compound	space group	case	functional	remark	result
silicon	-	S–Bi defect pair (S_Si–Bi_Si), lowest-energy structure taken separately for each charge	DD-r2SCAN	-	defect relaxation volume for q = 0 12.6 Å³; formation energy sensitivity to equibiaxial tensile strain in the (001) plane for the defect with charge 0, ∂E_form/∂ε -99 meV/%; dE_f/dε for uniaxial stress ∥ [110] (ε > 0 in tension, q = 0, min. over orientations) -78 meV/%; maximum ∂E_form/∂ε over orientations, uniaxial tension along [110] with lateral relaxation, charge state 0 -14 meV/%
TiSi2	Cmcm	interstitial S, another low site, S next to 3 Si and 2 Ti, 1.36 Å from the nearest ideal Si site	r2SCAN meta-GGA	rough, from a coarse k-mesh	relaxation volume ΔV_rel 24.7 Å³
CuAu-type InGaAs2	-	Te–C defect pair (Te_As–C_As), alloy with ordered site occupancies, energetically preferred defect structure taken separately for each charge	r2SCAN meta-GGA	not checked against measurements	defect relaxation volume for q = 0 -15.5 Å³; formation energy sensitivity to equibiaxial tensile strain in the (001) plane for the defect with charge 0, ∂E_form/∂ε 51 meV/%; minimum strain derivative of the defect formation energy over orientations, uniaxial tension along [100] of the tetragonal cell, charge state 0 20 meV/%; max. dE_f/dε over orientations (uniaxial stress ∥ [100], tetragonal cell, tensile ε > 0, q = 0) 30 meV/%
A-lanthana	-	H–Sr defect pair (H_i–Sr_La), lowest-energy structure taken separately for each charge	DD-r2SCAN	not checked against measurements	defect relaxation volume for q = 0 5.1 Å³; formation energy sensitivity to equibiaxial tensile strain in the (001) plane for the defect with charge 0, ∂E_form/∂ε -101 meV/%; dE_f/dε for uniaxial stress ∥ [100] (ε > 0 in tension, q = 0, min. over orientations) -48 meV/%; maximum ∂E_form/∂ε over orientations, uniaxial tension along [100] with lateral relaxation, charge state 0 -1 meV/%
cubic trinickel silicide	#221	P interstitial defect, alternative low-energy site, P coordinated by 8 Ni and 2 Si, 1.01 Å from the nearest ideal Ni position, with host Ni displaced off-lattice	r2SCAN meta-GGA	rough, from a coarse k-mesh	relaxation volume ΔV_rel 19.7 Å³
rhombohedral perovskite LAO	-	Bi-for-Al substitution, lowest-energy structure taken separately for each charge	DD-r2SCAN	rough, as the host's stress is far from linear; not checked against measurements	relaxation volume for q = +2, EF at the VBM 19.0 Å³; Ω_rel for q = +2 with EF at the conduction-band minimum 16.4 Å³; strain derivative of the defect formation energy, dE_f/dε, for biaxial tension in the (001) plane, q = +2, EF at the VBM -424 meV/%; formation energy strain slope, uniaxial tension ∥ [100], q = +2, EF − E_VBM = 0 -100 meV/%
zinc selenide	-	Cl-for-Se substitution, lowest-energy structure taken separately for each charge	HSE06 hybrid DFT	not checked against measurements	relaxation volume for q = +1, EF at the VBM 5.6 Å³; Ω_rel for q = +1 with EF at the conduction-band minimum 17.2 Å³; strain derivative of the defect formation energy, dE_f/dε, for biaxial tension in the (001) plane, q = +1, EF at the VBM -19 meV/%; formation energy strain slope, uniaxial tension ∥ [110], q = +1, EF − E_VBM = 0 -9 meV/%
gallium phosphide	-	vacancy–Si defect pair (V_Ga–Si_Ga), lowest-energy structure taken separately for each charge	HSE06 hybrid DFT	not checked against measurements	relaxation volume for q = -1, EF at the VBM -15.3 Å³; Ω_rel for q = -1 with EF at the conduction-band minimum -12.1 Å³; lower bound over defect orientations of the formation energy change per unit tensile biaxial strain in the (001) plane, charge -1, Fermi level at VBM 82 meV/%; max. slope of formation energy vs. (001) biaxial tensile strain across orientational variants of the defect, q = -1, EF = VBM 110 meV/%; strain sensitivity of the defect formation energy under [110] uniaxial tensile stress, signed minimum over orientations (q = -1, Fermi level at VBM) 14 meV/%; maximum strain derivative of the defect formation energy over orientations, uniaxial tension along [110], charge state -1, Fermi level at the VBM 76 meV/%
α-quartz SiO2	P3221	B on Si's site next to Hf on Si's site, in its lowest form at each charge	DD-r2SCAN	not checked against measurements	defect relaxation volume for q = 0 3.7 Å³
cubic boron nitride	#216	C–C defect pair (C_B–C_B), lowest-energy structure taken separately for each charge	DD-r2SCAN	not checked against measurements	relaxation volume for q = +1, EF at the VBM -0.1 Å³; Ω_rel for q = +1 with EF at the conduction-band minimum 0.5 Å³; lower bound over defect orientations of the formation energy change per unit tensile biaxial strain in the (001) plane, charge +1, Fermi level at VBM -21 meV/%; max. slope of formation energy vs. (001) biaxial tensile strain across orientational variants of the defect, q = +1, EF = VBM 18 meV/%; strain sensitivity of the defect formation energy under [110] uniaxial tensile stress, signed minimum over orientations (q = +1, Fermi level at VBM) -95 meV/%; maximum strain derivative of the defect formation energy over orientations, uniaxial tension along [110], charge state +1, Fermi level at the VBM 81 meV/%
orthorhombic Cu3Al	#59	vacancy–O defect pair (V_Cu–O_i), V_Cu(4e), a shorter than b	r2SCAN meta-GGA	-	ΔV_rel, 192-site supercell 4.2 Å³; distance from the point-defect atom to the closest aluminum atom 1.81 angstrom; distance from the O defect atom to the center of the vacant site 1.62 angstrom; QTAIM charge of the O defect atom -1.58 e
cubic Y2O3	Ia-3	Al on Y's site next to Zr on Y's site, in its lowest form at each charge	DD-r2SCAN	not checked against measurements	relaxation volume for q = +1, EF at the VBM -15.9 Å³; Ω_rel for q = +1 with EF at the conduction-band minimum -11.2 Å³; lower bound over defect orientations of the formation energy change per unit tensile biaxial strain in the (001) plane, charge +1, Fermi level at VBM 137 meV/%; max. slope of formation energy vs. (001) biaxial tensile strain across orientational variants of the defect, q = +1, EF = VBM 173 meV/%; strain sensitivity of the defect formation energy under [110] uniaxial tensile stress, signed minimum over orientations (q = +1, Fermi level at VBM) -19 meV/%; maximum strain derivative of the defect formation energy over orientations, uniaxial tension along [110], charge state +1, Fermi level at the VBM 129 meV/%
4H-SiC	P63mc	Cl on C's site next to N on C's site, in its lowest form at each charge	DD-r2SCAN	not checked against measurements	defect relaxation volume for q = 0 13.4 Å³; formation energy sensitivity to equibiaxial tensile strain in the (001) plane for the defect with charge 0, ∂E_form/∂ε -385 meV/%; dE_f/dε for uniaxial stress ∥ [100] (ε > 0 in tension, q = 0, min. over orientations) -265 meV/%; maximum ∂E_form/∂ε over orientations, uniaxial tension along [100] with lateral relaxation, charge state 0 -85 meV/%
germanium	-	F–S defect pair (F_i–S_Ge), lowest-energy structure taken separately for each charge	HSE06 hybrid DFT	-	relaxation volume for q = -1, EF at the VBM 11.8 Å³; Ω_rel for q = -1 with EF at the conduction-band minimum 3.6 Å³; lower bound over defect orientations of the formation energy change per unit tensile biaxial strain in the (001) plane, charge -1, Fermi level at VBM -91 meV/%; max. slope of formation energy vs. (001) biaxial tensile strain across orientational variants of the defect, q = -1, EF = VBM -26 meV/%; strain sensitivity of the defect formation energy under [110] uniaxial tensile stress, signed minimum over orientations (q = -1, Fermi level at VBM) -70 meV/%; maximum strain derivative of the defect formation energy over orientations, uniaxial tension along [110], charge state -1, Fermi level at the VBM 44 meV/%
cubic silver	#225	substitutional Ir solute on the Ag site at a coherent (111) twin boundary	r2SCAN (VASP)	-	relaxation volume at a bulk-like site far from the fault plane -10.7 Å³
tetragonal zirconium silicate	#141	vacancy–Al defect pair (V_O–Al_Si), lowest-energy structure taken separately for each charge	r2SCAN meta-GGA	not checked against measurements	defect relaxation volume for q = 0 1.7 Å³